Computed values

Calculations on holes in the valence band of InO₅SrTa in C2/c with r2SCAN+SOC yield a peak relaxation-time-normalized power factor at 300 K of 13 ×10¹⁰ W/(m K² s), a peak relaxation-time-normalized power factor at 600 K of 21 ×10¹⁰ W/(m K² s) and a peak relaxation-time-normalized power factor at 900 K of 24 ×10¹⁰ W/(m K² s).
Calculations on Gd₅O₁₂Ru₂ in C2/m with HSE06 yield a high-frequency relative permittivity of 5.52, a n of 2.35, a birefringence Δn of 0.741, a sub-gap reflectivity R of 0.162 and an electronic contribution to the polarizability of 37.1 Å³ per formula unit.
With r²SCAN, we obtain for Ca2SeS in R-3m (at 300 K) a cubic anharmonic force as a percentage of the harmonic force at classical thermal displacements of 17, a Γ_4ph as a percentage of Γ_total for heat-carrying phonons of 11 and a percent of lattice heat conduction due to interband phonon tunneling of 1.
Calculations on Al₂₀Cr₂La in Fd3̄m with r²SCAN (remark: without LO-TO splitting) yield an ω_max(Γ) of 413 1/cm.